Computed values

## RuPt2Ni [P4/mmm], -2.4% uniaxial strain along [110]
PBEsol results
lowest optical-branch frequency at the BZ center (negative for an imaginary mode): 111.4 cm⁻¹